Computed values

SrAs2O6 [P-31m] by PET-OMAD-S (machine-learned potential) → elastic constant C44 43.81 GPa, Poisson's ratio (Hill average) 0.283, longitudinal speed of sound in a polycrystal 6.272 km/s, transverse speed of sound in a polycrystal 3.449 km/s, elastic Debye temperature 490.3 K
GeCoSi [F-43m] by DFT-PBEsol → bulk modulus 156 GPa
SrMg2As2 [P-3m1] by HSEsol → calculated band gap 1.88 eV
ordered Hg0.5Zn0.5S [P3m1] by DFT-r2SCAN → formation energy -0.59 eV per atom